Calculated properties

Within MACE-MPA-0 (machine-learned potential), ZrTiTa₂Co₂ (Cmme) (2 + 2 superlattice) is found to have a formation energy of -0.25 eV per atom.